Simulation summary

With r2SCAN meta-GGA, we obtain for the (001) face of Ge3Te4 in C2/m (thickness t = 12.4 Å) a workfunction of 4.96 eV. With DFT (PBEsol), we obtain for a neutral F interstitial in In5AlN3P3 in P3m1 (36-atom cell) a density of states N(E) averaged over approximately EF ± 0.4 eV of 0.124 states/eV per atom. With r2SCAN meta-GGA, we obtain for the Rh_{In} defect in D019 InNi3 (sublattice concentration 1/6) (remark: doubtful) a cell spin magnetic moment of 7.364 μB. With PBEsol+D3(BJ), we obtain for the Ge_{S} defect in AsCu3S4 in P-43m (sublattice concentration 1/16) (remark: doubtful: the average over energy may be far from the value at the Fermi level itself, and can even change the other way) a density of states N(E) averaged over approximately EF ± 0.4 eV of 0.382 states/eV per atom. With r2SCAN meta-GGA, we obtain for a neutral vanadium-on-Mg antisite defect in Mg2O3V in C2/m (relative to the pure elements, supercell of 48 atoms) (remark: doubtful: it includes the strain energy of another functional's geometry) an E_form of 2.50 eV. Calculations on Sb substituting for S (site 1 of 3) in Ba2HgS3 in Pnma (1 in 24) with HSE06 hybrid DFT yield a calculated widest band gap in the vicinity of the Fermi level of 1.036 eV, a calculated energy of the lowest unoccupied state relative to the highest occupied state of 1.036 eV, a cell spin magnetic moment of 1 μB and a maximum site-projected spin moment of 0.375 μB. Calculations on the (010) face of AlGaNSb in Cc (thickness t = 7.5 Å) with HSE06 hybrid DFT yield a calculated lowest direct bandgap of 1.254 eV. With DFT (PBEsol), we obtain for the Ir_{Ru} defect in BCo2HfRu in P2/m (sublattice concentration 1/6) a density of states N(E) averaged over approximately EF ± 0.4 eV of 0.486 states/eV per atom, an electron spin polarization in an energy window around EF of -28.08 %, a cell spin magnetic moment of 4.63 μB and a maximum site-projected spin moment of 0.447 μB. Calculations on a (100)-cut slab of Al3BaZn (thickness of about 13 Å, with substitution of the outermost Zn by Ga) with r2SCAN meta-GGA yield a calculated energy band gap of 0.00 eV. Calculations on the (110) surface of Ta2AuAl in P4/mmm (4.0 Å film) with HSE06 hybrid DFT yield a workfunction of 4.09 eV. With r2SCAN meta-GGA, we obtain for the (111) face of H2Ta in Fm-3m (thickness t = 15.6 Å) a density of states N(E) averaged over approximately EF ± 0.2 eV of 0.352 states/eV per atom. Calculations on BeGeLiNaSe4 in I-4 with HSE03 (remark: doubtful: the cell and its end members may not have kept one structure) yield an excess enthalpy over a mechanical mixture of I-4 Na2BeGeSe4 and I-4 Li2BeGeSe4 of 11.84 meV per atom. Calculations on Ga2Ge3O15Sc4 in Cc with HSE06 hybrid DFT (remark: doubtful: it includes the strain energy of another functional's geometry) yield an excess enthalpy over a mechanical mixture of C2/c Sc2GeO5 and C2/c Ga2GeO5 of 15.09 meV per atom. Calculations on Hg substituting for Cd in double perovskite Ba2CdWO6 in Fm-3m (1 in 4) with TM (remark: doubtful: it includes the strain energy of another functional's geometry) yield a substitution energy E_sub of 2.27 eV. Calculations on the (11-20) face of Cd3S2Se3Zn2 in R3m (thickness t = 8.2 Å) with HSE06 hybrid DFT yield a calculated energy band gap of 2.58 eV. With EAM (force field), we obtain for Ti3W4 in R-3m an isotropic shear modulus μ (Hill approximation) of 88.41 GPa, a Young's modulus (Voigt–Reuss–Hill average) of 228.7 GPa, an elastic stiffness constant C11 of 334.3 GPa, an elastic stiffness constant C12 of 132.8 GPa, an elastic stiffness constant C13 of 102.0 GPa and an elastic stiffness constant C33 of 320.1 GPa.